Calculated properties

Q: What does r2SCAN+rVV10 give for Hg3BeTe4 (P-43m)?
A: The density is 7.44 g/cm³, the energy above competing phases is 28 meV/atom and the cohesive energy is 2.21 eV/atom.